Computed values

1. NpSi [Cmcm], (001) surface, 17.0 Å film: PBEsol+SOC average DOS within approximately ±0.2 eV of the Fermi level 2.231 states/eV per atom
2. monoclinic Pd3Au7 [C2/m], Pt_Au defect (site 3 of 4), 7.14% Pt: DFT (r2SCAN) lattice constant a 14.46 Å, cell length b 4.091 Å, unit-cell parameter c 5.699 Å, mean distance between the dopant and its 12 nearest neighbours 2.845 Å, relative change in volume per atom -0.652 %
3. hexagonal TiW2NbSe8 [P-6m2], Sb_W defect, 1 in 8: OFR2 (remark: doubtful: the cells may differ in a second way, such as a distortion that only some of them made, so their differences needn't come from the stated change) average DOS within approximately ±0.4 eV of the Fermi level 0.417 states/eV per atom
4. Li3PTe4 [Pmn21]: SOGGA (remark: doubtful) electron effective mass m* 0.63 mₑ
5. orthorhombic MgVO3 [Cmcm], Se_Mg defect, 1 in 8: DFT (r2SCAN) lattice constant a 5.285 Å, cell length b 10.14 Å, unit-cell parameter c 5.189 Å, mean distance between the dopant and its 5 nearest neighbours 2.550 Å, relative change in volume per atom 0.263 %
6. trigonal Al6N5P [P31m], neutral N_Al defect (site 2 of 3), 36-atom cell, from the pure elements: WC (remark: doubtful: it includes the strain energy of another functional's geometry) defect formation enthalpy ΔH_f 9.58 eV
7. tetragonal K2CdGeO4(100) surface [I-4], 5.9 Å film: DFT-LDA theoretical energy gap 2.03 eV
8. tetragonal Tl2HgGeTe4 [I-42m]: hybrid DFT (HSE06) theoretical energy gap 0.71 eV
9. trigonal TiSiC2(11-20) surface [P3m1], 9.7 Å film: WC electron affinity (EA) 3.05 eV
10. monoclinic Sr2MgPoO6 [C2/m], neutral V_Sr defect, 30-atom cell, from the pure elements: DFT (PBEsol) defect formation enthalpy ΔH_f 9.41 eV
11. monoclinic MnPdTe4(010) surface [C2/m], 4.0 Å film: DFT (r2SCAN) magnetic moment per atom 0.83 Bohr magnetons per atom
12. trigonal Ru2Rh [P3m1], Pd_Rh defect (site 4 of 4), 8.33% Pd: DFT (PBEsol) average DOS within approximately ±0.4 eV of the Fermi level 0.979 states/eV per atom
13. trigonal Pd2In3 [P-3m1], Tl_In defect (11-fold site), 1 in 27: DFT (r2SCAN) mean distance between the dopant and its 11 nearest neighbours 3.061 Å, relative change in volume per atom 0.351 %
14. orthorhombic ordered Cd0.2Hg0.8Se0.2Te0.8(010) surface [Imm2], 9.1 Å film: hybrid DFT (HSE06) ionisation energy 5.47 eV
15. orthorhombic CaAuAl [Pnma], neutral Ca_Au defect, 24-atom cell, from the pure elements: BEEF-vdW (remark: doubtful: it includes the strain energy of another functional's geometry) defect formation enthalpy ΔH_f 3.60 eV
16. tetragonal Li2AcBS4(100) surface [I-42m], 15.8 Å film: MS0 electron affinity (EA) 3.82 eV